Simulation summary

* L12 Pt3Zn [Pm-3m]: PET-MAD-S 1.6 (machine-learned potential) Voigt–Reuss–Hill shear modulus 68.21 GPa, VRH Young's modulus 184.7 GPa, elastic stiffness coefficient c$_{11}$ 264.5 GPa, elastic stiffness coefficient c$_{12}$ 183.5 GPa, elastic stiffness coefficient c$_{44}$ 96.71 GPa, Poisson's ratio (Voigt–Reuss–Hill average) 0.354